DFT results

r2SCAN on HSE06 geometries gives interstitial hydrogen complexed with interstitial hydrogen in Mg1 O1 (Fm-3m) (charge +1, spin 1/2, about D2h symmetry, nucleus: Mg with 6 O at 2.03 to 2.14 Å, 2.03 Å from the atom with the most spin, mean of 4 alike) (remark: this charge is never the stable one; the isotropic part lacks core polarization) a ²⁵Mg isotropic hyperfine coupling constant of -2.22 MHz and an anisotropic ²⁵Mg hyperfine coupling constant b (A∥ = a + 2b) of -0.37 MHz.
transition-state theory on optB88-vdW//r2SCAN+rVV10 gives the reaction O-H* + TiBr4 → O-TiBr3* + HBr on amorphous SiO2 with 4.1 OH per nm² (1.45 nm² cell, gas at 10 Pa) (remark: not checked against measurements; one patch of a glass that a learned potential made; the slab has a lower form) an Ea for desorption of the gaseous product (Arrhenius, 250 °C) of 0.26 eV and a log10 of the desorption rate constant of the gaseous product in s⁻¹ at 250 °C of 12.7.
RPBE on rescaled r2SCAN geometries gives a freestanding 0.76-nm-thick (100)-oriented thin film of Rh (Fm-3m) (4 atomic layers thick, top surface covered by an ordered chlorine overlayer at 6.9 atoms nm⁻², T = 300 K, current ∥ [001]) (remark: not checked against measurements) a ballistic Landauer conductance per unit width at μ − EF = -0.2 eV of 16.9 G₀/nm, a ballistic Landauer conductance per unit width at μ − EF = -0.1 eV of 16.0 G₀/nm, a ballistic Landauer conductance per unit width at μ − EF = +0.1 eV of 13.3 G₀/nm and a ballistic Landauer conductance per unit width at μ − EF = +0.2 eV of 13.2 G₀/nm.
r2SCAN predicts that Ti segregated to the coincidence interface between Mo(110) and body-centered cubic Ta(110) (lowest-energy site, 1 solute per 0.63 nm², 9:8 coincidence of surface cells, 19.5° rotation, Ta strained 1.1% and 1.1%) (remark: an idealized interface, with no sites tried inside the Ta; an atom of the conductor has entered the other material) has a distance from the Ti solute to the nearest Mo atom of 2.72 Å, a net atomic charge of the Ti solute (Bader) of 1.20 e, a local magnetic moment of the Ti solute from Hirshfeld analysis of 0.00 μB and an atomic volume of the Ti solute (Voronoi) of 15.7 Å³.
LAK on r2SCAN geometries gives an O atom (bonded to 4 In; 3.94 Å from the defect) at interstitial H (charge -1; as a hydroxyl; nearest metals Zn at 2.6 Å, In at 2.7 Å, In at 2.8 Å, In at 3.0 Å and Ga at 3.2 Å) in a-In–Ga–Zn–O with cation ratio In:Ga:Zn = 2:2:1 (remark: such values missed their lab check; a learned potential made the glass; metals trap two of the electrons, and in HSE06 such forms are almost never as stable as charge +1; includes a lasting rearrangement of the glass) a ¹⁷O QCC (C_Q) of -3.02 MHz.
r2SCAN predicts that interstitial C in diamond cubic Si (Fd-3m) (in its lowest form at each charge) has a lowest principal value of the defect elastic dipole, q = -1, Fermi energy at the valence-band maximum (expansion positive) of -6.5 eV, an intermediate principal value of the elastic dipole tensor (positive = expansive) for charge state -1, Fermi level at the VBM of 2.3 eV and a P1 in the -1 charge state for EF = Ev (elastic dipole principal values ordered P1 ≥ P2 ≥ P3, positive for dilatation of the crystal) of 15.0 eV.
RPBE + Boltzmann transport predicts that Al5 W1 (P6_322) (remark: the same calculation in r2SCAN missed its lab check) has an a-axis phonon-limited resistivity at 673 K of 26.6 μΩ-cm, a ρph along the c axis at 673 K of 41.6 μΩ-cm and a ρph,avg at 673 K (average over directions) of 30.2 μΩ-cm.
LAK gives Sn4 Sr1 (Cmcm) (relaxed using the r2SCAN functional, a the shortest axis and b the longest) a ρ₀λ product along a (constant mean free path approximation) of 12.0 ×10⁻¹⁶ Ω m², a product of bulk resistivity and electron mean free path for current along b, with constant mean free path of 16.2 ×10⁻¹⁶ Ω m², a (ρ₀λ)_c, constant mean free path of 17.6 ×10⁻¹⁶ Ω m² and a resistivity times electron mean free path (same λ for all states, from the directional mean of the conductivity) of 14.9 ×10⁻¹⁶ Ω m².
r2SCAN+rVV10 gives the 180° domain wall on (010) in polar orthorhombic (Pca21) HfO2 (with the tetragonal pattern reversed and the polar layers shifted by half a cell, strained across the polar axis by +1.5% along a and 0% along b) a mean bond distance around Hf atoms in the domain interior of 2.151 Å, a mean bond length of Hf at the wall of 2.151 Å and a mean Hf bond length at the transition state for domain-wall motion of 2.136 Å.
r2SCAN+rVV10 gives the removal of one surface atom as Ni(g) on nickel (110) surface, bare before adsorption, with 11.8 × 10¹⁴ H atoms/cm² adsorbed (surface unit cell of 0.68 nm²) (remark: not checked against measurements; an upper bound; its electronic state is in doubt) a removal energy at the easiest site found, with any ligands taken from the surface of 5.21 eV.
DD-PBE0 on HSE06 geometries gives a carbon-for-oxygen substitution complexed with an oxygen monovacancy in sapphire (Al2O3) (charge -1, spin 1/2, about C1 symmetry, nucleus: O with 4 Al at 1.86 to 1.97 Å, 1.97 Å from the atom with the most spin) an isotropic part of the ¹⁷O hyperfine tensor of -22.2 MHz, a ¹⁷O anisotropic HFCC A_aniso (A∥ = A_iso + 2A_aniso) of -4.35 MHz, a ¹⁷O CQ of 2.11 MHz and a Voronoi spin population of the atom of 0.035 electrons.
ωB97M-V//ωB97X-D3(BJ) predicts that gaseous CH3OCH (remark: not checked against measurements; the ion is at best metastable) has an adiabatic electron affinity of -0.35 eV.
a collision-limit estimate on ωB97M(2)//PBE0-D3(BJ) gives the gas-phase reaction NbF5(OMe2) → NbF5 + Me2O (remark: not checked against measurements) a log10 of the upper limit to the high-pressure-limit rate constant (s⁻¹) at 200 °C of 6.7, a log10 of the upper limit to the high-pressure-limit rate constant (s⁻¹) at 300 °C of 8.6 and a log10 of the upper limit to the high-pressure-limit rate constant (s⁻¹) at 400 °C of 9.9.
HSE06 predicts that an iron-for-magnesium substitution in rutile MgF2 (P4_2/mnm) (remark: this method missed its lab check on levels) has a 0–0 transition energy for electron capture starting from charge state +1 of 5.18 eV, a Franck-Condon shift dFC for capture of an electron by a center of charge +1 of 1.78 eV, a mean energy of the phonons coupled to electron capture by a center of charge +1 of 67 meV, a lower bound to the Huang-Rhys S factor for electron capture at a centre in charge state +1 of 26.6, a classical nonradiative multiphonon (NMP) barrier for electron capture in charge state +1 of 1.63 eV and a peak emission energy Eem for electron capture at charge +1 (if radiative) of 3.41 eV.
r2SCAN+rVV10 predicts that monoclinic (P21/c) ZrO2 with La on 12.5% of the cation sites and compensating vacancies on 3.12% of the O sites (clamped to the polar phase's (001) plane at +2% biaxial strain, in its own lowest orientation, one quasi-random Zr28La4O62 cell) has a volume per cation of 36.42 Å³ and a (σxx + σyy)/2 with z along the plane normal, tensile positive of -0.3 GPa.
PBEsol predicts that Al0.67Sc0.33N (wurtzite), B content 8.33% of cation sites ((0001) film, biaxial strain ε = -1%, one quasi-random cation arrangement in an Al28Sc16B4N48 cell) (remark: the same calculation in r2SCAN+rVV10 missed its lab check) has a high-frequency relative permittivity ε∞ perpendicular to c of 5.57 and a high-frequency relative permittivity ε∞ along c of 5.86.
rev-vdW-DF2//r2SCAN+rVV10 gives the reaction [C5H14NSi]* + CoCp(CO)2 → C5H5* + [C5H14NSi]Co(CO)2* (CoCp(CO)2 = dicarbonyl(cyclopentadienyl)cobalt) at a full inhibitor layer of (dimethylamino)trimethylsilane (bound by SiMe3(NMe2) → SiC5H14N* + ½ H2; 1.9 per nm²) on bare Ru(0001) (1.57 nm² cell) (remark: not checked against measurements) a final-state energy with products adsorbed, relative to reactants at infinite separation of 0.56 eV.
DD-PBE0 on HSE06 geometries gives an arsenic–gallium divacancy in zinc blende GaAs (charge +1, spin 1/2, about Cs symmetry, nucleus: As with 3 Ga at 2.45 Å, with the most spin) (remark: sensitive to the k-mesh; rough, as it's sensitive to the k-mesh) a ⁷⁵As nuclear quadrupole coupling constant of 57.6 MHz.
RPBE ΔSCF on r2SCAN+rVV10 geometries gives a C atom (in C4H9S; bonded to 2 H and 2 C; one of 2 alike) of reacted BuSH (split into C4H9S (on Mo) and H (on Mo)) on Mo(110), with half a layer of O in threefold hollows (2×1) (coverage 0.89 per nm²) (remark: its lab check passed, but had no case like this; other products may be lower; the hole is probably overscreened in this small cell) an EB(C 1s) (EF = 0, calibrated to one experimental line) of 284.76 eV.
rev-vdW-DF2 gives SiHBr3(a) → SiBr3(a) + H(a) on the Si-terminated (111) face of TiSi2, Strukturbericht C54 (remark: not checked against measurements) a ΔrE for separately adsorbed species of -0.88 eV.
rev-vdW-DF2 predicts that an ordered monolayer of the sulfonic acid C4H10O3S (R-SO3H → RSO3* + ½ H2, R = butyl) on (110) face of bare tungsten (4.04 molecules/nm², 2 per cell) (remark: this kind of calculation missed its lab check; such changes were mostly too negative) has a ΔΦ of -3.32 eV.
r2SCAN+rVV10 predicts that interstitial fluorine in wurtzite CdS has a fluorine Bader net charge at a total defect charge of +1 of -0.67 e and a fluorine Bader net charge at a total defect charge of -1 of -0.82 e.
harmonic transition-state theory on r2SCAN+rVV10//rev-vdW-DF2 predicts that the reaction MoF6* + SiH3* → MoF5* + SiH3F* on Si-terminated Mo3Si(110) (remark: the same calculation in rev-vdW-DF2 missed its lab check on barriers; DFT didn't follow the whole path; further bonds break past the saddle) has a log10 of the site-normalized forward rate constant in s⁻¹ at unit coverages, 200 °C of 5.0, a log10 of the site-normalized forward rate constant in s⁻¹ at unit coverages, 300 °C of 6.1, a log10 of the site-normalized forward rate constant in s⁻¹ at unit coverages, 400 °C of 6.9 and a log10 of the backward rate constant in site⁻¹ s⁻¹ at 300 °C and unit coverages of -3.9.
PBEsol ΔSCF on r2SCAN+rVV10 geometries predicts that an O atom (in O2; bonded to O, and to 2 Ir of the surface) of reacted O3 (split into O2 (on Ir) and O (on Ir)) on Ir(111)-(2×2) with 0.25 ML of O in fcc sites (coverage = 0.98/nm2) (remark: other products may be lower) has an EB(O 1s) (EF = 0, calibrated to one experimental line) of 531.55 eV.
HSE06 on r2SCAN geometries gives an O atom (bonded to 2 In and 1 Ga; 3.09 Å from the defect) at interstitial H (charge -1; as H on metal; nearest metals Ga at 1.6 Å, Zn at 1.8 Å, Zn at 2.9 Å, Zn at 3.2 Å and Zn at 3.3 Å) in amorphous InGaZnO4 (remark: such values missed their lab check; a learned potential made the glass; the structure isn't a minimum in HSE06; usually not the lowest form at this charge) a ¹⁷O QCC (C_Q) of 6.34 MHz.
harmonic transition-state theory on optB88-vdW//rev-vdW-DF2 gives the reaction MoOCl2* → MoCl2* + O* on Si-terminated hexagonal MoSi2(10-11) (remark: the same calculation in rev-vdW-DF2 missed its lab check on barriers) a 200 °C forward rate constant, log10(k/s⁻¹) of 0.0, a 300 °C forward rate constant, log10(k/s⁻¹) of 2.3 and a 400 °C forward rate constant, log10(k/s⁻¹) of 3.9.
optB88-vdW//rev-vdW-DF2 gives adsorbed NH on Si-terminated TaSi2(10-12) (remark: the same calculation in rev-vdW-DF2 missed its lab check; the surface itself rearranges) an energy of formation from NH3(g) and H2(g) of -1.23 eV.
ωB97M-V//ωB97X-D3(BJ) predicts that formation of the F⁺ fragment ion from gaseous SnFBr⁺ by neutral loss of SnBr (remark: not checked against measurements) has a dissociation energy at 0 K of 12.36 eV.
PBE0-D3(BJ) predicts that the gas-phase reaction Mo(iPrCp)2H2 → Mo(iPrCp)2 + H2 (remark: not checked against measurements) has a heat of reaction at 298 K (ΔH, negative if exothermic) of 110.2 kJ mol⁻¹ and an entropy of reaction at 298 K and 1 bar of 142 J/(mol K).
HSE06 on r2SCAN geometries gives an O atom (bonded to 2 Ga and 2 Zn; 3.88 Å from the defect) at interstitial H (charge -1; as a hydroxyl; nearest metals Ga at 2.4 Å, Zn at 2.6 Å, In at 2.9 Å, Zn at 3.0 Å and Zn at 3.0 Å) in a-In–Ga–Zn–O with cation ratio In:Ga:Zn = 1:3:2 (remark: such values missed their lab check; a learned potential made the glass; metals trap two of the electrons, and in HSE06 such forms are almost never as stable as charge +1; includes a lasting rearrangement of the glass) a ¹⁷O QCC (C_Q) of 3.55 MHz.
scalar-relativistic r2SCAN predicts that the P–Fe pair (neutral atoms, isolated) (lowest electronic state found, interaction energy divided by the bare nuclear Coulomb repulsion) (remark: not checked against measurements) has a Coulomb screening function at an internuclear distance of 0.5 Å of 0.0697, a Coulomb screening function at an internuclear distance of 0.6 Å of 0.0485, a Coulomb screening function at an internuclear distance of 0.7 Å of 0.0338, a Coulomb screening function at an internuclear distance of 0.8 Å of 0.0224, a Coulomb screening function at an internuclear distance of 0.9 Å of 0.0147 and a Coulomb screening function at an internuclear distance of 1 Å of 0.00983.
RPBE on r2SCAN+rVV10 geometries gives single bismuth adatom on suspended monolayer PtS2 (1T polytype) without defects (remark: not checked against measurements) a ΔE‡ for passage through the sheet, relative to the landing site of 2.40 eV.